With SevenNet-l3i5 (machine-learned potential), we obtain for CrS₂ (chromium disulfide) in Fd3̄m (started as R-3m) (remark: doubtful: it includes the strain energy of another functional's geometry) a heat of formation of -0.54 eV/atom. Calculations on Ta₃Mg in Pm3̄n with vdW-DF-C09 yield a heat of formation of 0.37 eV/atom. Calculations on MgLu2Ga in Fm-3m with MACE-MPA-0 (machine-learned potential) yield a heat of formation of -0.30 eV/atom. With DFT-PBEsol, we obtain for B₅P₃Sb₂ in R3m a heat of formation of 0.04 eV/atom. With DFT-PBEsol, we obtain for Pb3S2Te in P-3m1 (remark: doubtful: it includes the strain energy of another functional's geometry) a heat of formation of -0.46 eV/atom. With DFT (LDA), we obtain for CaAsTe3 in R-3 (remark: doubtful: it includes the strain energy of another functional's geometry) a heat of formation of -0.53 eV/atom. Calculations on Rb₂Cs₂PBr in R3̄m with DFT (LDA) yield a heat of formation of -0.83 eV/atom. Calculations on NaLaHfZrO6 in F-43m with LAK (remark: doubtful: it includes the strain energy of another functional's geometry) yield a heat of formation of -3.49 eV/atom. With DFT-r2SCAN, we obtain for TaNb2C3 in Cm a heat of formation of -0.27 eV/atom. Calculations on SrVBi2 in I4/mmm with DFT-r2SCAN (remark: doubtful: it includes the strain energy of another functional's geometry) yield a heat of formation of -0.45 eV/atom. Calculations on La₂MnAlS₆ in P4/mmm with DFT-PBEsol yield a heat of formation of -1.37 eV/atom. Calculations on LiMnNbO4 in Imma with DFT-r2SCAN (remark: not the ground state; doubtful: it includes the strain energy of another functional's geometry) yield a heat of formation of -2.35 eV/atom. With LAK, we obtain for Ga₃NPSb in P3m1 a heat of formation of -0.09 eV/atom. Calculations on In₂GaP₃ in P3m1 with PBE+D4 yield a heat of formation of -0.26 eV/atom. Calculations on Li2TiMoO6 in P4/mmm with DFT-PBE yield a heat of formation of -2.23 eV/atom. Calculations on BiVO₄ (bismuth vanadate) in Cmmm with TPSS (remark: doubtful: it includes the strain energy of another functional's geometry) yield a heat of formation of -1.65 eV/atom.